1. polar o-phase of HfO₂ (Pca2₁), epitaxial constraint: polar phase (111), biaxial strain +1%, orientation chosen by lowest energy for this phase: r²SCAN (remark: not checked against measurements) pseudocubic short-axis length 5.050 Å, intermediate pseudocubic lattice constant 5.075 Å, longest edge of the pseudocubic cell 5.272 Å
2. vacancy-compensated Fe-doped HfO₂ in the antipolar Pbca structure, 12.5% Fe on cation sites, 3.12% V_O on O sites, unstressed, disorder represented by a single Hf₂₈Fe₄O₆₂ quasirandom cell: LDA (remark: not checked against measurements; an electronic state is unsure) pseudocubic short-axis length 4.938 Å, intermediate pseudocubic lattice constant 4.972 Å, longest edge of the pseudocubic cell 5.167 Å
3. tetragonal (P42/nmc) ZrO2, clamped to the polar phase's (111) plane at +2% biaxial strain, in its own lowest orientation: LDA (remark: not checked against measurements) pseudocubic short-axis length 5.066 Å, intermediate pseudocubic lattice constant 5.068 Å, longest edge of the pseudocubic cell 5.169 Å
4. vacancy-compensated Sc-doped HfO₂ in the antipolar Pbca structure, 18.8% Sc on cation sites, 4.69% V_O on O sites, unstressed, disorder represented by a single Hf₂₆Sc₆O₆₁ quasirandom cell: r2SCAN+rVV10 (remark: not checked against measurements) pseudocubic short-axis length 5.010 Å, intermediate pseudocubic lattice constant 5.062 Å, longest edge of the pseudocubic cell 5.171 Å
5. Lu/Nb-codoped HfO₂ in the antipolar Pbca phase, 6.25 cation% Lu and 6.25 cation% Nb, unstressed, disorder represented by a single Hf₂₈Lu₂Nb₂O₆₄ quasirandom cell: r2SCAN+rVV10 (remark: not checked against measurements) pseudocubic short-axis length 4.995 Å, intermediate pseudocubic lattice constant 5.053 Å, longest edge of the pseudocubic cell 5.221 Å
6. Sc-doped tetragonal (P42/nmc) ZrO₂ with Sc on 6.25% of cation sites and compensating vacancies on 1.56% of O sites, coherent with the (111) plane of the polar phase at 0% biaxial strain, in its own most stable orientation, one SQS supercell (Zr₃₀Sc₂O₆₃): r2SCAN+rVV10 (remark: not checked against measurements) pseudocubic short-axis length 5.081 Å, intermediate pseudocubic lattice constant 5.085 Å, longest edge of the pseudocubic cell 5.189 Å
7. In-doped tetragonal (P42/nmc) ZrO₂ with In on 6.25% of cation sites and compensating vacancies on 1.56% of O sites, coherent with the (111) plane of the polar phase at 0% biaxial strain, in its own most stable orientation, one SQS supercell (Zr₃₀In₂O₆₃): r2SCAN+rVV10 (remark: not checked against measurements) pseudocubic short-axis length 5.087 Å, intermediate pseudocubic lattice constant 5.093 Å, longest edge of the pseudocubic cell 5.206 Å
8. In-Ta co-doped m-HfO₂ (P21/c), 3.12 cat% In and 3.12 cat% Ta, unstressed, disorder represented by a single Hf₃₀InTaO₆₄ quasirandom cell: PBEsol (remark: not checked against measurements) pseudocubic short-axis length 5.097 Å, intermediate pseudocubic lattice constant 5.174 Å, longest edge of the pseudocubic cell 5.273 Å
9. antipolar orthorhombic (Pbca) Hf0.5Zr0.5O2 with La on 12.5% of the cation sites, Ce on 6.25% of the cation sites and compensating vacancies on 3.12% of the O sites, stress-free, one quasi-random Hf13Zr13La4Ce2O62 cell: LDA (remark: not checked against measurements; the antipolar phase is strongly distorted) pseudocubic short-axis length 5.103 Å, intermediate pseudocubic lattice constant 5.127 Å, longest edge of the pseudocubic cell 5.214 Å
10. tetragonal (P42/nmc) HfO2 with Y on 6.25% of the cation sites and F on 3.12% of the anion sites, stress-free, one quasi-random Hf30Y2O62F2 cell: r²SCAN (remark: not checked against measurements; the tetragonal cell is distorted, and is tetragonal only on average) pseudocubic short-axis length 5.099 Å, intermediate pseudocubic lattice constant 5.099 Å, longest edge of the pseudocubic cell 5.208 Å
11. vacancy-compensated Ca-doped HfO₂ in the antipolar Pbca structure, 3.12% Ca on cation sites, 1.56% V_O on O sites, coherent with the (111) plane of the polar phase at +3% biaxial strain, in its own most stable orientation, one SQS supercell (Hf₃₁CaO₆₃): LDA (remark: not checked against measurements) pseudocubic short-axis length 5.037 Å, intermediate pseudocubic lattice constant 5.072 Å, longest edge of the pseudocubic cell 5.250 Å
12. Y-Ta co-doped m-Hf₀.₅Zr₀.₅O₂ (P21/c), 6.25 cat% Y and 6.25 cat% Ta, unstressed, disorder represented by a single Hf₁₄Zr₁₄Y₂Ta₂O₆₄ quasirandom cell: PBEsol (remark: not checked against measurements) pseudocubic short-axis length 5.122 Å, intermediate pseudocubic lattice constant 5.200 Å, longest edge of the pseudocubic cell 5.289 Å
13. tetragonal polymorph of HfO₂ (P42/nmc) with silicon replacing 6.25% of the host cations, coherent with the (001) plane of the polar phase at -2% biaxial strain, in its own most stable orientation, one SQS supercell (Hf₃₀Si₂O₆₄): r²SCAN (remark: not checked against measurements; the tetragonal cell is distorted, and is tetragonal only on average) pseudocubic short-axis length 4.897 Å, intermediate pseudocubic lattice constant 5.192 Å, longest edge of the pseudocubic cell 5.256 Å
14. antipolar orthorhombic (Pbca) HfO2 with Gd on 12.5% of the cation sites and Ta on 12.5% of the cation sites, stress-free, one quasi-random Hf24Gd4Ta4O64 cell: LDA (remark: not checked against measurements) pseudocubic short-axis length 4.981 Å, intermediate pseudocubic lattice constant 5.034 Å, longest edge of the pseudocubic cell 5.196 Å
15. (La, W)-codoped t-Hf₀.₅Zr₀.₅O₂ (P42/nmc) with dopants on 12.5% and 6.25% of cation sites, respectively, unstressed, disorder represented by a single Hf₁₃Zr₁₃La₄W₂O₆₄ quasirandom cell: r²SCAN (remark: not checked against measurements; the tetragonal cell is distorted, and is tetragonal only on average) pseudocubic short-axis length 5.105 Å, intermediate pseudocubic lattice constant 5.220 Å, longest edge of the pseudocubic cell 5.391 Å
16. Zn-doped tetragonal (P42/nmc) ZrO₂ with Zn on 3.12% of cation sites and compensating vacancies on 1.56% of O sites, unstressed, disorder represented by a single Zr₃₁ZnO₆₃ quasirandom cell: PBEsol (remark: not checked against measurements) pseudocubic short-axis length 5.072 Å, intermediate pseudocubic lattice constant 5.072 Å, longest edge of the pseudocubic cell 5.171 Å
17. tetragonal P42/nmc phase of HfO₂ in which yttrium replaces 6.25% of the cations, filling consecutive cation planes normal to the polar phase's b axis one at a time, and 1.56% of the oxygen atoms are removed for charge balance, fully relaxed Hf₃₀Y₂O₆₃ supercell: LDA (remark: the tetragonal cell is distorted, and is tetragonal only on average) pseudocubic short-axis length 5.026 Å, intermediate pseudocubic lattice constant 5.037 Å, longest edge of the pseudocubic cell 5.093 Å
18. ZrO₂:Y (6.25 cat%) in the monoclinic P21/c phase with compensating V_O on 1.56% of sites, coherent with the (001) plane of the polar phase at +2% biaxial strain, in its own most stable orientation, one SQS supercell (Zr₃₀Y₂O₆₃): r2SCAN+rVV10 (remark: not checked against measurements) pseudocubic short-axis length 5.178 Å, intermediate pseudocubic lattice constant 5.181 Å, longest edge of the pseudocubic cell 5.386 Å
19. tetragonal (P42/nmc) HfO2 with Mg on 9.38% of the cation sites and compensating vacancies on 4.69% of the O sites, stress-free, one quasi-random Hf29Mg3O61 cell: PBEsol (remark: not checked against measurements; the tetragonal cell is distorted, and is tetragonal only on average; nearer to cubic than to tetragonal) pseudocubic short-axis length 5.063 Å, intermediate pseudocubic lattice constant 5.069 Å, longest edge of the pseudocubic cell 5.082 Å
20. tetragonal (P42/nmc) Hf0.5Zr0.5O2 with Er on 6.25% of the cation sites and compensating vacancies on 1.56% of the O sites, clamped to the polar phase's (001) plane at -2% biaxial strain, in its own lowest orientation, one quasi-random Hf15Zr15Er2O63 cell: r2SCAN+rVV10 (remark: not checked against measurements) pseudocubic short-axis length 4.953 Å, intermediate pseudocubic lattice constant 5.125 Å, longest edge of the pseudocubic cell 5.155 Å
21. antipolar orthorhombic (Pbca) ZrO2 with Er on 12.5% of the cation sites and compensating vacancies on 3.12% of the O sites, stress-free, one quasi-random Zr28Er4O62 cell: LDA (remark: not checked against measurements) pseudocubic short-axis length 5.044 Å, intermediate pseudocubic lattice constant 5.080 Å, longest edge of the pseudocubic cell 5.202 Å
22. P42/nmc ZrO₂ containing 6.25 cation% Sc, compensating O vacancies on 1.56% and further uncompensated O vacancies on 3.12% of the O sites, unstressed, disorder represented by a single Zr₃₀Sc₂O₆₁ quasirandom cell: PBEsol (remark: not checked against measurements) pseudocubic short-axis length 5.061 Å, intermediate pseudocubic lattice constant 5.062 Å, longest edge of the pseudocubic cell 5.148 Å
23. monoclinic (P21/c) HfO2 with Al on 6.25% of the cation sites and compensating vacancies on 1.56% of the O sites, clamped to the polar phase's (111) plane at -1% biaxial strain, in its own lowest orientation, one quasi-random Hf30Al2O63 cell: r2SCAN+rVV10 (remark: not checked against measurements; the monoclinic phase is strongly distorted) pseudocubic short-axis length 5.026 Å, intermediate pseudocubic lattice constant 5.115 Å, longest edge of the pseudocubic cell 5.327 Å
24. ZrO₂:Zn (6.25 cat%) in the monoclinic P21/c phase with compensating V_O on 3.12% of sites, unstressed, disorder represented by a single Zr₃₀Zn₂O₆₂ quasirandom cell: r²SCAN (remark: not checked against measurements) pseudocubic short-axis length 5.163 Å, intermediate pseudocubic lattice constant 5.204 Å, longest edge of the pseudocubic cell 5.330 Å